With rev-vdW-DF2, we obtain for the surface step TiI4* + AlCl2* → AlCl2I* + TiI3* on the aluminum-terminated (110) face of Al3Ti (remark: this method puts whole depositions too far uphill) a ΔE_rxn (species adsorbed separately) of -0.16 eV. With scalar-relativistic ωB97M-V, we obtain for the Mn–Pb pair (neutral atoms, isolated) (lowest state identified, atoms colliding head-on, vs. initial relative kinetic energy) (remark: not checked against measurements; lacks spin-orbit coupling, which matters here) an internuclear separation at closest approach for E = 1 eV of 2.107 Å, an internuclear separation at closest approach for E = 3 eV of 1.957 Å, an internuclear separation at closest approach for E = 10 eV of 1.717 Å, an internuclear separation at closest approach for E = 30 eV of 1.459 Å and an internuclear separation at closest approach for E = 100 eV of 1.161 Å.